First-principles data

optB88-vdW//rev-vdW-DF2 run on surface reaction SiH4_ads → SiH3_ads + H_ads on CoSi(100), Co/Si termination (remark: the same calculation in rev-vdW-DF2 missed its lab check; the saddle has no imaginary mode on a rigid slab; it probably has a faster way to split; the saddle is mainly another motion than the bond's breaking) finished: transition-state energy relative to the adsorbed reactant = 0.07 eV, apparent activation barrier, referenced to the gas-phase reactant = -0.89 eV
optB88-vdW//rev-vdW-DF2 run on the reaction CH3C(CH)CH* → CH3CCH* + CH* on W(110) (remark: the same calculation in rev-vdW-DF2 missed its lab check) finished: transition-state energy relative to the adsorbed reactant = 0.22 eV
optB88-vdW//rev-vdW-DF2 run on surface reaction SiHCl2_ads → SiHCl_ads + Cl_ads on NiSi(111), Ni/Si termination (remark: the same calculation in rev-vdW-DF2 missed its lab check) finished: transition-state energy relative to the adsorbed reactant = 0.35 eV
optB88-vdW//rev-vdW-DF2 run on the reaction AlH3(N(CH3)3)* → AlH3* + N(CH3)3* on Cu(111) (remark: the same calculation in rev-vdW-DF2 missed its lab check; it probably has a faster way to split) finished: transition-state energy relative to the adsorbed reactant = 0.73 eV, apparent activation barrier, referenced to the gas-phase reactant = -0.79 eV
rev-vdW-DF2 run on reaction CF3C(O)2CHC(CF3)O* → hfac* + O* on Ir(111), hfac: hexafluoroacetylacetonate (remark: this method missed its lab check) finished: transition-state energy relative to the adsorbed reactant = 0.67 eV
r2SCAN+rVV10//rev-vdW-DF2 run on the reaction AlF2* → AlF* + F* on Mo(110) (remark: the same calculation in rev-vdW-DF2 missed its lab check) finished: transition-state energy relative to the adsorbed reactant = 0.53 eV
r2SCAN+rVV10//rev-vdW-DF2 run on reaction AlH2(N(CH3)3)* → AlH2* + N(CH3)3* on Al-terminated γ-TiAl(110) (remark: the same calculation in rev-vdW-DF2 missed its lab check; the slab's lower magnetic state isn't used) finished: transition-state energy relative to the adsorbed reactant = 0.71 eV
r2SCAN+rVV10//rev-vdW-DF2 run on surface reaction CH3CNCH3_ads → CH3CNCH2_ads + H_ads on IrAl(110), Al/Ir termination (remark: the same calculation in rev-vdW-DF2 missed its lab check; a stray imaginary mode, so a lower structure may lie near) finished: transition-state energy relative to the adsorbed reactant = 1.25 eV
optB88-vdW//rev-vdW-DF2 run on the reaction CH3CH2OH* → CH3CHOH* + H* on Co(0001) (remark: the same calculation in rev-vdW-DF2 missed its lab check) finished: transition-state energy relative to the adsorbed reactant = 0.94 eV, apparent activation barrier, referenced to the gas-phase reactant = 0.24 eV
RPBE//rev-vdW-DF2 run on reaction CH3NCH2* → CH3NCH* + H* on Si-terminated ZrSi2(021) (axes c < a < b) finished: transition-state energy relative to the adsorbed reactant = 0.88 eV, apparent activation barrier, referenced to the gas-phase reactant = 0.06 eV
rev-vdW-DF2 run on the reaction SiC* → C* + Si* on Si-terminated CoSi2(111) (remark: this method missed its lab check) finished: transition-state energy relative to the adsorbed reactant = 1.02 eV
RPBE//rev-vdW-DF2 run on CHCCHCCCHCHO* dissociation to CHCCHCCCHCO* + H* at the (10-11) surface of ruthenium finished: transition-state energy relative to the adsorbed reactant = 0.15 eV, apparent activation barrier, referenced to the gas-phase reactant = -5.14 eV
rev-vdW-DF2 run on PF3* dissociation to PF2* + F* at the (111) surface of rhodium (remark: this method missed its lab check) finished: transition-state energy relative to the adsorbed reactant = 1.00 eV, apparent activation barrier, referenced to the gas-phase reactant = -0.81 eV
optB88-vdW//rev-vdW-DF2 run on reaction Co(tmeda)Cl2* → Co(CH3N(CH3)CH2CHN(CH3)CH3)Cl2* + H* on Al/Co-terminated CoAl(110), tmeda: tetramethylethylenediamine (remark: the same calculation in rev-vdW-DF2 missed its lab check) finished: transition-state energy relative to the adsorbed reactant = 1.83 eV, apparent activation barrier, referenced to the gas-phase reactant = -0.21 eV
RPBE//rev-vdW-DF2 run on SiBr2I2* → SiBr2I* + I* on the Si-terminated NbSi2(10-12) surface (remark: the reactant is unbound in this method, so this means little) finished: transition-state energy relative to the adsorbed reactant = 0.03 eV
RPBE//rev-vdW-DF2 run on the reaction Al(CH3CH(CH2)CH3)2Br* → Al(CH3CH(CH2)CH3)2* + Br* on Al-terminated Al3Ta(110) (remark: the top lies below the separated reactants or products) finished: transition-state energy relative to the adsorbed reactant = 0.13 eV, apparent activation barrier, referenced to the gas-phase reactant = -0.07 eV